| formula | system | method | remark | result |
|---|---|---|---|---|
| In dangling bond (backed by two P and one O) with Si in place of the In near the interface of Al2O3 on In-terminated InP(001) | 0.4 Å below interface 1 on the InP side, top Al2O3/cation-terminated InP(001) interface | r²SCAN | one site in one model; includes a wider rearrangement of the stack; the defect moves or rebonds away from this site; not checked against measurements | passivation reaction energy (negative if exothermic) exchanging atoms with Si and tetragonal In (Fermi level at mid-gap of InP) 0.72 eV |
| Bi on W's site in amorphous W36Si14N50 | mean over sites | r²SCAN | not checked against measurements; a learned potential made the glass | site-substitution energy against elemental bulk Bi and W 2.78 eV |
| clean AlN(10-10) surface | reaction H2O(g) → OH* + H* (dissociative adsorption; OH goes to the Al atom and H to the N atom) at two top atoms that face each other across a trough (bare Al and bare N), lateral cell area of 1.23 nm² | r2SCAN+rVV10 | - | ZPE(product) − ZPE(separated reactants) 0.08 eV |
| the aqueous equilibrium [Au(C2HO4)(H2O)] ⇌ [Au(C2O4)(H2O)]⁻ + H⁺ | ligand, in any protonation state: oxalate | ωB97M-V/SMD//B3LYP-D4 with 12 explicit outer waters | this method missed its lab check; the method's mean absolute error on like measurements is 1.6 log units | acid dissociation constant (pKa) at 25 °C 1.1; Δ_rG° at 25 °C 6.2 kJ/mol |